Computed values

monoclinic WTi2SiC4 in Pm, monoclinic, neutral native Si interstitial, 32-atom simulation cell, with respect to the elemental phases
functional: HSE06 hybrid DFT
remark: doubtful: it includes the strain energy of another functional's geometry
defect formation energy: 1.3 eV

hexagonal YPd2Sn in P63/mmc, hexagonal, neutral native Pd interstitial, 32-atom simulation cell, with respect to the elemental phases
functional: optB88-vdW
remark: doubtful: it includes the strain energy of another functional's geometry
defect formation energy: 0.0 eV

trigonal ordered Mg0.25Cd0.125Zn0.625O in P3m1, trigonal, neutral missing Cd atom, 64-atom simulation cell, with respect to the elemental phases
functional: r2SCAN meta-GGA
remark: doubtful: a reported test of magnetic order or of stability may not show what is said of it
defect formation energy: 4.5 eV

monoclinic ordered Zr0.5Ti0.5Te2 in P2/m, monoclinic, neutral missing Ti atom, 48-atom simulation cell, with respect to the elemental phases
functional: HSE06+D3(BJ)
remark: doubtful: it includes the strain energy of another functional's geometry
defect formation energy: 4.5 eV

trigonal Ga4NP2As in P3m1, trigonal, neutral Ga-on-As antisite defect, 32-atom simulation cell, with respect to the elemental phases
functional: vdW-DF-C09
remark: doubtful: it includes the strain energy of another functional's geometry
defect formation energy: 1.2 eV

YTaGe in I4/mmm, neutral Ta interstitial, 30-atom cell, from the pure elements
functional: r2SCAN meta-GGA
defect formation energy: 4.6 eV

CaMgRh2Ge2 in C2/m, neutral Mg vacancy, 24-atom cell, from the pure elements
functional: DFT-LDA
remark: doubtful: it includes the strain energy of another functional's geometry
defect formation energy: 2.0 eV

monoclinic Ge6Si5C3 in Cm, monoclinic, neutral C-on-Ge antisite defect (site 3 of 6), 28-atom simulation cell, with respect to the elemental phases
functional: MACE-MPA-0 (machine-learned potential)
remark: doubtful: it relaxed to a cell whose proportions differ from the given one's by over 8%
defect formation energy: 1.2 eV

Si2GeSn in Imm2, neutral Si vacancy (next to 1 Ge, 1 Si and 2 Sn), 32-atom cell, from the pure elements
functional: PET-MAD-S 1.6 (machine-learned potential)
defect formation energy: 1.8 eV

trigonal Ti2Pd3Te8Se2 in P3m1, trigonal, neutral Ti-on-Pd antisite defect (site 3 of 3), 45-atom simulation cell, with respect to the elemental phases
functional: r²SCAN+rVV10+SOC
remark: doubtful: it includes the strain energy of another functional's geometry
defect formation energy: -1.2 eV

triclinic Sn2GeTe4 in P-1, triclinic, neutral missing Ge atom, 35-atom simulation cell, with respect to the elemental phases
functional: HSE06 hybrid DFT
remark: doubtful: it includes the strain energy of another functional's geometry
defect formation energy: 0.3 eV

tetragonal Ta2Mo3 in I4/mmm, tetragonal, neutral missing Mo atom (14-fold site), molybdenum-rich, 25 atoms/cell
functional: GGA-PBEsol
defect formation energy: 4.1 eV

RbO8 in P4/mmm, neutral H interstitial, 36-atom cell, O-rich
functional: HSE06+D3(BJ)
remark: doubtful: it includes the strain energy of another functional's geometry
defect formation energy: 2.7 eV

monoclinic CdInGaO4 in Cm, monoclinic, neutral missing In atom (6-fold site), 28-atom simulation cell, with respect to the elemental phases
functional: vdW-DF-cx
remark: doubtful: it includes the strain energy of another functional's geometry
defect formation energy: 7.5 eV

triclinic SrLaGa2 in P-1, triclinic, neutral native Sr interstitial, 32-atom simulation cell, with respect to the elemental phases
functional: HSE06 hybrid DFT
remark: doubtful: it includes the strain energy of another functional's geometry
defect formation energy: 2.2 eV

Fr2AgF6 in Fm-3m, neutral Fr vacancy, 36-atom cell, from the pure elements
functional: PET-MAD-S 1.6 (machine-learned potential)
defect formation energy: 7.4 eV

orthorhombic LaInOSe2 in Aem2, orthorhombic, neutral missing Se atom (next to 1 In), 30-atom simulation cell, with respect to the elemental phases
functional: r2SCAN meta-GGA
defect formation energy: 1.7 eV

monoclinic Nb6CP2 in C2/m, monoclinic, neutral missing Nb atom (3-fold site), 27-atom simulation cell, with respect to the elemental phases
functional: PET-OMAD-S (machine-learned potential)
defect formation energy: 2.7 eV

PdGeSe4, neutral missing Se atom (next to 2 Ge and 1 Pd) in a sheet, 36-atom simulation cell, with respect to the elemental phases
functional: r2SCAN meta-GGA
defect formation energy: 0.7 eV

tetragonal Ir3Cu in P4/mmm, tetragonal, neutral missing Cu atom, copper-rich, 32 atoms/cell
functional: DFT-LDA
remark: doubtful: it includes the strain energy of another functional's geometry
defect formation energy: 2.4 eV

Sr2Ti2O5 in P4/mmm, neutral O vacancy (site 1 of 2), 36-atom cell, from the pure elements
functional: SOGGA11
remark: doubtful: it includes the strain energy of another functional's geometry
defect formation energy: 4.3 eV

monoclinic Si3CGe2 in Cm, monoclinic, neutral missing C atom, 36-atom simulation cell, with respect to the elemental phases
functional: SevenNet-0 (machine-learned potential)
defect formation energy: -0.1 eV

rhombohedral ordered In0.8Ga0.2N in R3m, rhombohedral, neutral interstitial F, 30-atom simulation cell, with respect to the elemental phases
functional: rVV10
remark: doubtful: it includes the strain energy of another functional's geometry
defect formation energy: -0.9 eV

orthorhombic CdHg6SeTe6 in Imm2, orthorhombic, neutral Cd-on-Te antisite defect (site 1 of 3), 28-atom simulation cell, with respect to the elemental phases
functional: r2SCAN meta-GGA
remark: doubtful
defect formation energy: 1.7 eV